| compound | symmetry | system | method | remark | electronic density of states near the Fermi level (within about 0.2 eV) [states/eV per atom] |
|---|---|---|---|---|---|
| (10-10) trigonal MgSc<sub>3</sub>In<sub>2</sub> surface | P-3m1, no. 164 | 12.9 Å film | r²SCAN | - | 0.887 |
| CaAu<sub>2</sub>In<sub>2</sub> | - | thin (100)-oriented layer, about 9 Å thick (on the ordered crystal's own axes), with Ge for the outermost In | GGA-PBEsol | doubtful | 0.565 |
| (010) orthorhombic Cu<sub>2</sub>Zn<sub>3</sub> surface | Fdd2, no. 43 | 9.2 Å film | GGA-PBEsol | - | 0.321 |
| (110) tetragonal NbV<sub>4</sub>W<sub>5</sub> surface | P4/mmm, no. 123 | 6.5 Å film | r²SCAN | doubtful | 0.993 |
| hexagonal Y<sub>3</sub>NiZn<sub>2</sub>Al<sub>3</sub> | P-62m, no. 189 | - | GGA-PBEsol | - | 0.695 |
| La2AuGe | - | (110) film, about 10 Å thick (on the ordered crystal's own axes) | HSEsol | - | 0.626 |
| Pd7AlGe2 | I4/mmm | (100) surface, 8.0 Å film | GGA-PBEsol | - | 0.378 |
| Pt<sub>4</sub>NiCu<sub>4</sub> | - | thin (001)-oriented layer, about 7 Å thick (on the ordered crystal's own axes), with Li for the outermost Cu | GGA-PBEsol | - | 0.919 |
| VIr3 | Pm-3m | (311) surface, 5.7 Å film | r²SCAN | - | 1.114 |
| Au<sub>8</sub>Ag<sub>3</sub> | - | thin (100)-oriented layer, about 13 Å thick ({510} on the underlying cubic axes), with Hg for the outermost Au | r²SCAN | - | 0.258 |
| (100) tetragonal BaPtGe<sub>3</sub> surface | I4mm, no. 107 | 9.1 Å film | r²SCAN+SOC | doubtful | 0.404 |
| (100) tetragonal CoPdP surface | P4/nmm, no. 129 | 5.3 Å film | LDA | - | 0.566 |